First-principles data

We ran ωB97M-V/SMD//B3LYP-D4 on the second intermediate in the aqueous cleavage of the Si-N bond of Si(OH)3-NH2 (a cluster model of silicon nitride) by water (6 further explicit waters, in pure water, associative path; at this point: adduct) and found that its WBI of the Si–N bond to the leaving group is 0.44, its q_IAO(central Si) is 1.86 e and its IAO atomic charge on the departing N atom is -0.76 e. When the first TS of Si-N bond scission by HF in aqueous solution (Si(NH2)3-NHSiF3 cluster model of silicon nitride) (3 further explicit waters, etchant at 1 mol/L, associative path; at this point: Si-F forms) is calculated with ωB97M-V/SMD//B3LYP-D4, the WBI of the Si–N bond to the leaving group is 0.71, the q_IAO(central Si) is 1.77 e, the IAO atomic charge on the departing N atom is -1.22 e and the Wiberg index of the developing Si···F bond is 0.11. We ran ωB97M-V/SMD//B3LYP-D4 on the intermediate in the aqueous cleavage of the Si-N bond of Si(NH2)3-NHSiF3 (a cluster model of silicon nitride) by OH⁻ (3 further explicit waters, etchant at 1 mol/L, associative path; at this point: adduct) and found that its WBI of the Si–N bond to the leaving group is 0.50, its q_IAO(central Si) is 1.71 e, its IAO atomic charge on the departing N atom is -1.22 e and its WBI(Si–O, new bond) is 0.51. When the second transition state in the aqueous cleavage of the Si-N bond of Si(NH2)3-NH2 (a cluster model of silicon nitride) by acid hydrolysis with H3O⁺ (3 further explicit waters, etchant at 1 mol/L, associative path; at this point: 3 H transfers) is calculated with ωB97M-V/SMD//B3LYP-D4, the WBI of the Si–N bond to the leaving group is 0.39, the q_IAO(central Si) is 1.72 e and the IAO atomic charge on the departing N atom is -0.77 e. We ran ωB97M-V/SMD//B3LYP-D4 on the first transition state in the aqueous cleavage of the Si-N bond of Si(NH2)2F-NHSiH3 (a cluster model of silicon nitride) by water (4 further explicit waters, in pure water, associative path; at this point: Si-O forms) and found that its WBI of the Si–N bond to the leaving group is 0.78, its q_IAO(central Si) is 1.83 e, its IAO atomic charge on the departing N atom is -1.19 e and its Wiberg index of the developing Si···O bond is 0.14. We ran ωB97M-V/SMD//B3LYP-D4 on the third intermediate in the aqueous cleavage of the Si-N bond of Si(NH2)2(OH)-NHSiH3 (a cluster model of silicon nitride) by water (helped by H2PO4⁻) (3 further explicit waters, etchant at 1 mol/L, associative path; at this point: adduct) and found that its WBI of the Si–N bond to the leaving group is 0.67, its q_IAO(central Si) is 1.75 e and its IAO atomic charge on the departing N atom is -1.19 e. We ran ωB97M-V/SMD//B3LYP-D4 on the second intermediate in the aqueous cleavage of the Si-N bond of Si(NH2)3-NHCH3 (a cluster model of SiCN) by acid hydrolysis with H3O⁺ (3 further explicit waters, etchant at 1 mol/L, associative path; at this point: adduct) and found that its WBI of the Si–N bond to the leaving group is 0.43, its q_IAO(central Si) is 1.73 e, its IAO atomic charge on the departing N atom is -0.61 e and its WBI(Si–O, new bond) is 0.73. When the fifth transition state in the aqueous cleavage of the Si-N bond of SiF3-NHSiH3 (a cluster model of silicon nitride) by H2F3⁻ (3 further explicit waters, etchant at 1 mol/L, associative path; at this point: Si-N breaks) is calculated with ωB97M-V/SMD//B3LYP-D4, the WBI of the Si–N bond to the leaving group is 0.05, the q_IAO(central Si) is 2.04 e and the IAO atomic charge on the departing N atom is -1.02 e. We ran ωB97M-V/SMD//B3LYP-D4 on the fourth transition state in the aqueous cleavage of the Si-N bond of Si(NH2)3-N(SiH3)2 (a cluster model of silicon nitride) by H3PO4 with H3O⁺ (3 further explicit waters, etchant at 1 mol/L, its parts already together, associative path; at this point: H transfer) and found that its WBI of the Si–N bond to the leaving group is 0.65, its q_IAO(central Si) is 1.70 e and its IAO atomic charge on the departing N atom is -1.32 e. We ran ωB97M-V/SMD//B3LYP-D4 on the first transition state in the aqueous cleavage of the Si-N bond of Si(NHSiH3)(OSiH3)(OH)-NHSiH3 (a cluster model of silicon oxynitride) by H3PO4 (3 further explicit waters, etchant at 1 mol/L, associative path; at this point: Si-O forms) and found that its WBI of the Si–N bond to the leaving group is 0.55, its q_IAO(central Si) is 1.84 e, its IAO atomic charge on the departing N atom is -0.95 e and its Wiberg index of the developing Si···O bond is 0.13. We ran ωB97M-V/SMD//B3LYP-D4 on the fourth transition state in the aqueous cleavage of the Si-N bond of Si(NH2)3-N(CH3)SiH3 (a cluster model of SiCN) by water (helped by H3PO4) (3 further explicit waters, etchant at 1 mol/L, associative path; at this point: Si-O forms) and found that its WBI of the Si–N bond to the leaving group is 0.80, its q_IAO(central Si) is 1.75 e, its IAO atomic charge on the departing N atom is -1.02 e and its Wiberg index of the developing Si···O bond is 0.04. We ran ωB97M-V/SMD//B3LYP-D4 on the fourth transition state in the aqueous cleavage of the Si-N bond of SiF3-N(SiH3)2 (a cluster model of silicon nitride) by H2SO4 (3 further explicit waters, etchant at 1 mol/L, its parts already together, associative path; at this point: Si-O forms and H transfer) and found that its WBI of the Si–N bond to the leaving group is 0.47, its q_IAO(central Si) is 1.97 e, its IAO atomic charge on the departing N atom is -1.09 e and its Wiberg index of the developing Si···O bond is 0.09. When the second intermediate in the aqueous cleavage of the Si-N bond of SiF3-NHSiH3 (a cluster model of silicon nitride) by F⁻ with NH4⁺ (3 further explicit waters, etchant at 1 mol/L, its parts already together, associative path; at this point: adduct) is calculated with ωB97M-V/SMD//B3LYP-D4, the WBI of the Si–N bond to the leaving group is 0.60, the q_IAO(central Si) is 1.95 e, the IAO atomic charge on the departing N atom is -1.17 e and the WBI(Si–O, new bond) is 0.35. We ran ωB97M-V/SMD//B3LYP-D4 on the fourth transition state in the aqueous cleavage of the Si-N bond of Si(NH2)3-NHSiH3 (a cluster model of silicon nitride) by acid hydrolysis with H3O⁺ (3 further explicit waters, etchant at 1 mol/L, associative path; at this point: 3 H transfers) and found that its WBI of the Si–N bond to the leaving group is 0.69, its q_IAO(central Si) is 1.72 e and its IAO atomic charge on the departing N atom is -1.19 e. We ran ωB97M-V/SMD//B3LYP-D4 on the transition state in the aqueous cleavage of the Si-N bond of SiH(OH)2-NHSiH3 (a cluster model of silicon nitride) by water (3 further explicit waters, in pure water, direct path with no adduct; at this point: Si-O forms, Si-N breaks and 3 H transfers) and found that its WBI of the Si–N bond to the leaving group is 0.13, its q_IAO(central Si) is 1.62 e, its IAO atomic charge on the departing N atom is -1.00 e and its Wiberg index of the developing Si···O bond is 0.46. When the third intermediate in the aqueous cleavage of the Si-N bond of Si(NH2)F2-NHSiH3 (a cluster model of silicon nitride) by water (helped by H3PO4) (3 further explicit waters, etchant at 1 mol/L, associative path; at this point: adduct) is calculated with ωB97M-V/SMD//B3LYP-D4, the WBI of the Si–N bond to the leaving group is 0.48, the q_IAO(central Si) is 1.88 e and the IAO atomic charge on the departing N atom is -0.93 e. We ran ωB97M-V/SMD//B3LYP-D4 on the second transition state in the aqueous cleavage of the Si-N bond of SiH-NH at a corner of the cage Si4(NH)6, whose other corners bear H (a cluster model of silicon nitride) by acid hydrolysis with H3O⁺ (3 further explicit waters, etchant at 1 mol/L, associative path; at this point: Si-N breaks and H transfer) and found that its WBI of the Si–N bond to the leaving group is 0.21, its q_IAO(central Si) is 1.52 e and its IAO atomic charge on the departing N atom is -0.99 e. We ran ωB97M-V/SMD//B3LYP-D4 on the third transition state in the aqueous cleavage of the Si-N bond of Si(NH2)3-N(SiH3)2 (a cluster model of silicon nitride) by NH2OH (by its O) (3 further explicit waters, etchant at 1 mol/L, associative path; at this point: Si-O forms) and found that its WBI of the Si–N bond to the leaving group is 0.65, its q_IAO(central Si) is 1.70 e, its IAO atomic charge on the departing N atom is -1.33 e and its Wiberg index of the developing Si···O bond is 0.12. When the second intermediate in the aqueous cleavage of the Si-N bond of Si(OH)3-NHSiH3 (a cluster model of silicon nitride) by NH2OH (by its O) (3 further explicit waters, etchant at 1 mol/L, associative path; at this point: adduct) is calculated with ωB97M-V/SMD//B3LYP-D4, the WBI of the Si–N bond to the leaving group is 0.37, the q_IAO(central Si) is 1.85 e and the IAO atomic charge on the departing N atom is -0.94 e. When the second transition state in the aqueous cleavage of the Si-N bond of Si(NH2)3-N(SiH3)2 (a cluster model of silicon nitride) by HF with H3O⁺ (3 further explicit waters, etchant at 1 mol/L, its parts already together, associative path; at this point: 2 H transfers) is calculated with ωB97M-V/SMD//B3LYP-D4, the WBI of the Si–N bond to the leaving group is 0.74, the q_IAO(central Si) is 1.71 e and the IAO atomic charge on the departing N atom is -1.33 e. When the second intermediate in the aqueous cleavage of the Si-N bond of Si(OH)3-NHSiH3 (a cluster model of silicon nitride) by HF2⁻ with NH4⁺ (3 further explicit waters, etchant at 1 mol/L, its parts already together, associative path; at this point: adduct) is calculated with ωB97M-V/SMD//B3LYP-D4, the WBI of the Si–N bond to the leaving group is 0.37, the q_IAO(central Si) is 1.89 e, the IAO atomic charge on the departing N atom is -0.94 e and the WBI(Si–F, new bond) is 0.52. We ran ωB97M-V/SMD//B3LYP-D4 on the intermediate in the aqueous cleavage of the Si-N bond of SiCl(OH)2-NHSiH3 (a cluster model of nitride with leftover Cl) by OH⁻ (3 further explicit waters, etchant at 1 mol/L, associative path; at this point: adduct) and found that its WBI of the Si–N bond to the leaving group is 0.75, its q_IAO(central Si) is 1.76 e and its IAO atomic charge on the departing N atom is -1.18 e. When the first intermediate in the aqueous cleavage of the Si-N bond of Si(NHSiH3)2F-NHSiH3 (a cluster model of silicon nitride) by HF2⁻ with NH4⁺ (3 further explicit waters, etchant at 1 mol/L, its parts already together, associative path; at this point: adduct) is calculated with ωB97M-V/SMD//B3LYP-D4, the WBI of the Si–N bond to the leaving group is 0.76, the q_IAO(central Si) is 1.81 e and the IAO atomic charge on the departing N atom is -1.17 e. We ran ωB97M-V/SMD//B3LYP-D4 on the second transition state for Si-N bond cleavage in the silicon nitride cluster model SiH(OH)2-NHSiH3 by H3PO4 in water (3 further explicit waters, etchant at 1 mol/L, associative path; at this point: Si-N breaks) and found that its WBI of the Si–N bond to the leaving group is 0.18, its q_IAO(central Si) is 1.64 e and its IAO atomic charge on the departing N atom is -0.99 e.